Simulation summary

crystal	case	method	remark	result
amorphous InGaZnO4 with 6.9 OH per nm²	band of the O-H stretch of weakly hydrogen-bonded OH bonded to Ga (one mode per cell) at the reacting site before the step O-H* + MoO2Cl2 → O-MoO2Cl* + HCl, 1.2 nm² cell	r2SCAN+rVV10	one small patch, and a learned potential made the glass	average bond length for the stretching mode 0.969 angstrom; longitudinal interatomic force constant (Cartesian IFC) of the bond 47.1 eV/Å²; hydrogen-to-oxygen distance in the hydrogen bond 2.21 angstrom
YF3(010)	ligand transfer F* + Sn(acac)2 → acac* + SnF(acac), which hands acac to a top Y atom (originally bonded to 8 F), 1.66 nm² cell	ωB97M-V//r2SCAN+rVV10	not checked against measurements	energy of the most strongly bound state found relative to the separated reactants -1.82 eV; ΔE from the most strongly bound state found to the isolated products 1.55 eV
amorphous gallium zinc oxide with an atomic Ga:Zn ratio of 2:1	O atom (bonded to 2 Ga and 1 Zn; 2.62 Å from the defect) at an O vacancy holding one H (charge +1; as H on metal; the missing O was bonded to 2 Ga and 1 Zn; nearest metals Ga at 2.1 Å, Zn at 2.4 Å, Ga at 2.5 Å, Ga at 2.6 Å and Zn at 3.2 Å)	HSE06 on r2SCAN geometries	such values missed their lab check; a learned potential made the glass	C_Q (e²qQ/h) of ¹⁷O 5.43 MHz
amorphous In-Ga-Zn oxide (In:Ga:Zn = 4:2:3)	O atom (bonded to 3 In and 1 Zn; 2.56 Å from the defect) at an O vacancy (charge 0; the missing O was bonded to 1 In, 1 Ga and 2 Zn; nearest metals Ga at 1.5 Å, Zn at 1.7 Å, Zn at 2.1 Å, In at 2.4 Å and Zn at 3.4 Å)	r2SCAN meta-GGA	not checked against measurements; a learned potential made the glass; with the core hole its sign may differ	ΔE<sub>B</sub>(O 1s, initial state) with respect to the pristine-film O average 0.67 eV; O 1s binding energy shift in the initial-state approximation, relative to the same atom without the defect 0.16 eV
bilayer of GaSe-type In2SeTe (Se-In-In-Te from the bottom) sliding from AbbA BaaB to AbbA CbbC stacking	atomic planes listed from the bottom, A/B/C for anions and a/b/c for cations	HSE06-D3(BJ) on r2SCAN+rVV10 geometries	not checked against measurements	Δ(V<sub>vac</sub>,top − V<sub>vac</sub>,bottom) 7.8 mV; out-of-plane 2D switchable polarisation (magnitude of ΔP<sub>z</sub>/2) 0.035 pC/m
Ge(111):Cl	reaction GeCl2(g) + Cl* → GeCl3* (insertion in a surface bond) at a surface Ge atom, 1.25 nm² surface cell	HSE06-D3(BJ)//r2SCAN+rVV10 with a CCSD(T) cluster correction	not checked against measurements	energy of adsorption before reaction, with negative values for bound states -0.37 eV; overall reaction energy, from the separated reactants to the product -0.25 eV
bare cubic TaN(100), distorted	surface N atom (bonded to 5 Ta, and to Si of the adsorbate; 0.1 Å above the adsorbate-free surface's top heavy atom) beside intact adsorbed Si(OEt)4, coverage 0.65 per nm²	PBEsol ΔSCF on r2SCAN+rVV10 geometries	its lab check passed, but had no case like this; the thin slab distorts; the surface is metastable, as it has a lower form; the slab is probably too thin, so it may be 0.4 eV off	N 1s core-level binding energy (CLBE, Fermi-level reference, aligned to one measured peak) 398.39 eV; ΔE<sub>B</sub>(N 1s) relative to the substrate line -0.25 eV
gaseous P(OEt)3	name: triethoxyphosphine	CCSD(T)//ωB97X-D3(BJ)	not checked against measurements	vertical ionization energy 9.00 eV; adiabatic IE 7.88 eV
single O<sub>2</sub> molecule in an interstitial position in amorphous 5:1 Ga-Zn oxide	mean over sites beside voids	HSE06 (relaxed in HSE06)	a learned potential made the glass; not checked against measurements, and a related check on crystals missed	(0/2−) defect level below the bottom of the conduction band 1.02 eV; (0/−) defect level below the bottom of the conduction band 1.14 eV; (−/2−) defect level below the bottom of the conduction band 0.91 eV
amorphous In-Ga-Zn-O (In:Ga:Zn = 2:1:2)	Zn atom (bonded to 4 O; 3.55 Å from the defect) at an O vacancy holding two H (charge +2; as one H on metal and a hydroxyl; the missing O was bonded to 3 In and 1 Zn; nearest metals Zn at 1.9 Å, In at 2.1 Å, In at 2.2 Å, Ga at 3.7 Å and In at 3.8 Å)	HSE06 on r2SCAN geometries	such values missed their lab check; a learned potential made the glass; the sign means little, as η is near 1	⁶⁷Zn C_Q -19.6 MHz
the transition state of the gas-phase protolysis MoHCl3 + H2 → MoH2Cl2 + HCl	triplet path	ωB97X-D3(BJ)	-	Mo···Cl separation in the bond undergoing cleavage 2.56 angstrom; Mo-Cl Mayer bond order (breaking bond) 0.57; H···H distance (breaking bond) 1.12 angstrom; H-H Mayer bond order (breaking bond) 0.27; Mo-H distance (forming bond) 1.76 angstrom; Mayer bond order (MBO) of the Mo–H bond being formed 0.66
the reaction CH2CH(CH)O* + O* → CHCH(CH)O* + OH* on Ir(100)	-	harmonic transition-state theory on optB88-vdW//rev-vdW-DF2	the same calculation in rev-vdW-DF2 missed its lab check on barriers	log10 of the forward reaction rate per site in s⁻¹ at unit coverages and 200 °C 2.4; log10 of the forward reaction rate per site in s⁻¹ at unit coverages and 300 °C 4.3; log10 of the forward reaction rate per site in s⁻¹ at unit coverages and 400 °C 5.6; log10 of the backward rate constant in site⁻¹ s⁻¹ at 300 °C and unit coverages 3.9